Calculated properties

Compound	Space group	Functional	Remark	Result
Co$_{2}$FeSn$_{3}$	Cmmm	DFT (PBEsol)	not the ground state	D(E) averaged from about 0.2 eV below to about 0.2 eV above E$_{F}$ 1.020 states/eV per atom; spin polarisation of the electronic states near the Fermi level -60.73 %; maximum spin magnetic moment on a single atom 1.369 Bohr magnetons
CGa$_{2}$Ti$_{6}$	Fm$\bar{3}$m	r2SCAN meta-GGA	doubtful	average volume per atom 15 A^3/atom